When K4CoO2I (space group Immm) is calculated with r2SCAN, the cell volume per atom is 31.7 Å^3/atom. We ran r2SCAN on ditellurium chloride (space group Pnma) and found that its formation energy from the elements is -0.30 eV per atom. We ran PBE0 on Rb2LiAlF6 (space group Fm-3m) and found that its cell volume per atom is 13.5 Å^3/atom. When TiCu4Al (space group F-43m) is calculated with r2SCAN, the compression modulus is 150 GPa. We ran r2SCANh on Hf3N3SeCl (space group R3m) and found that its energy gap at the r²SCANh level is 1.77 eV. When copper(I) tetrathiophosphate (space group Pmn2_1) is calculated with r2SCAN+D3, the density ρ is 4.32 g/cm^3 and the energy above the convex hull of competing phases is -86 meV per atom. We ran r2SCAN on MgAg3Au2 (space group R32) and found that its density ρ is 11.82 g/cm^3, its energy above the convex hull of competing phases is 34 meV per atom, its cohesive energy is 3.07 eV per atom and its density of states at the Fermi level is 0.27 per eV per atom. When manganese(II) tellurite (space group Pnma) is calculated with r2SCAN+U, the formation energy from the elements is -1.55 eV per atom. When ZrNiRu2B2 (space group Cmmm) is calculated with r2SCAN, the formation energy from the elements is -0.57 eV per atom. We ran r2SCAN on HfIrGa2 (space group Cmcm) and found that its formation energy from the elements is -0.70 eV per atom. When NaMn2O4 (space group Pmma) is calculated with r2SCAN+U, the density ρ is 3.98 g/cm^3. We ran r2SCAN on MoMnCo21B6 (space group F-43m) and found that its formation energy from the elements is -0.12 eV per atom. We ran self-consistent phonons (a learned potential corrected by r2SCAN+rVV10, on DFT's structure as the potential relaxed it when warm) on Na6BiH2Br (space group Fm-3m) (temperature: 300) and found that its static frequency of the softest supercell mode at 300 K from SCPH with an r2SCAN-corrected MLIP is 31 cm^-1, its static frequency of the softest cell-doubling mode at 300 K (SCPH, r2SCAN-corrected potential) is 38 cm^-1, its static ω(Γ) of the lowest optical branch at T = 300 K (SCPH, ML potential corrected to r2SCAN) is 43 cm^-1, its degree of anharmonicity at 300 K with zero-point vibrations included (SCPH, ML potential corrected to r2SCAN) is 0.38, its SCPH volume V at T = 300 K with an interatomic potential corrected to the r2SCAN level is 21.86 Å^3/atom and its F_vib(300 K, SCPH, r2SCAN-corrected MLIP) is -13.8 meV per atom. When NaGdCuI5 (space group P-1) is calculated with r2SCAN, the formation energy from the elements is -1.20 eV per atom. We ran r2SCAN on Li6AsF3 (space group Cmcm) and found that its density ρ is 2.69 g/cm^3 and its cohesive energy is 3.66 eV per atom. We ran PBE on lutetium tellurate (space group P-31c) and found that its computed Eg^dir is 2.74 eV. When caesium dicyanamide (space group P1) is calculated with r2SCAN+rVV10, the cell volume per atom is 17.3 Å^3/atom. We ran DD-r2SCANH with spin-orbit coupling on NaTl2RhF6 (space group Fm-3m) and found that its computed band gap Eg is 5.77 eV. We ran r2SCAN+U+rVV10 on Ni2MnCl6 (space group C2/m) and found that its maximum local moment m_max is 4.48 μ_B, its magnetization is 0.00 T and its energy advantage of parallel spin alignment over the best alternative arrangement is -1 meV per magnetic atom. When Mg2Au5 (space group C2/m) is calculated with r2SCAN, the negative of the reaction energy for N2 uptake is 0.99 eV per molecule and the first-step gravimetric N2 capacity is 0.3 %. We ran r2SCAN+rVV10 on K2SiSe4 (space group C2/m) and found that its magnetic moment is 0.00 μB per atom. When Mn2F5 (space group P-1) is calculated with r2SCAN+U, the computed band gap Eg is 1.13 eV. When NaAu(CO3)2 (space group Cmme) is calculated with DD-r2SCANH with spin-orbit coupling, the DD-r²SCANH direct–fundamental gap difference Eg,dir − Eg is 0.00 eV. When MnFeSiN3 (space group P2_1) is calculated with r2SCAN, the density ρ is 4.62 g/cm^3, the energy above the convex hull of competing phases is 25 meV per atom and the cohesive energy is 5.20 eV per atom.